ε-W2C by r2SCAN meta-GGA => density of states within about 0.2 eV of the Fermi energy 0.547 states/eV per atom
trigonal GeSi3C3Sn (P3m1) by MACE-MPA-0 (machine-learned potential) (remark: doubtful: it relaxed to a cell whose proportions differ from the given one's by over 8%; without LO-TO splitting) => ω_max(Γ) 766 cm⁻¹
Cd2BeS2Se (Imm2) by DFT (PBEsol) (remark: without LO-TO splitting) => ω_max(Γ) 550 cm⁻¹
trigonal Al3In3N2Sb4 (P3m1) by PET-MAD-S 1.6 (machine-learned potential) => min. optical phonon freq. at Γ (imag. as negative) 24.78 cm⁻¹